Calculated properties

We ran DFT (r2SCAN) on the neutral Mn vacancy (VMn) in cubic MnRu<sub>3</sub>Ga<sub>4</sub> (Im-3m, no. 229) (Mn-rich limit) and found that its ΔE<sub>f</sub> is -0.03 eV. When the neutral N vacancy (VN) in tetragonal HfTa<sub>2</sub>N (P4/nmm, no. 129) (N-rich limit) is calculated with DFT (r2SCAN), the ΔE<sub>f</sub> is 3.43 eV. We ran DFT (r2SCAN) on the neutral O vacancy (VO) in double perovskite strontium aluminum tantalate (Fm-3m, no. 225) (O-rich limit) and found that its ΔE<sub>f</sub> is 7.06 eV. We ran DFT (r2SCAN) on a neutral N vacancy in Ti11Mo5N15 (P4mm) (N-rich) and found that its ΔE<sub>f</sub> is 0.74 eV. We ran DFT (PBEsol) on the neutral Ca vacancy (VCa) in hexagonal CaRh<sub>2</sub>Zn<sub>3</sub> (P6/mmm, no. 191) (Ca-rich limit) and found that its ΔE<sub>f</sub> is 3.55 eV. We ran r²SCAN+U on the neutral vanadium vacancy (Vac<sub>V</sub>) in monoclinic VSiO<sub>3</sub> (C2/c, no. 15) (V-rich limit) and found that its ΔE<sub>f</sub> is 1.68 eV. When the neutral O vacancy (VO) in trigonal Al<sub>2</sub>WO<sub>6</sub> (P321, no. 150) (O-rich limit) is calculated with r²SCAN+U, the ΔE<sub>f</sub> is 5.81 eV. We ran DFT (r2SCAN) on the neutral S vacancy (VS) in orthorhombic Sc<sub>3</sub>GeS<sub>2</sub> (Immm, no. 71) (S-rich limit) and found that its ΔE<sub>f</sub> is 4.66 eV.